Compound & Symmetry & Case & Theory & Calculated energy gap [eV] \\
\hline
SnSi2Ge3C6 & Cm & - & GFN1-xTB (tight binding) & 2.10 \\
(0001) α2-GaTi3 surface & - & 20.7 Å slab & r²SCAN & 0.00 \\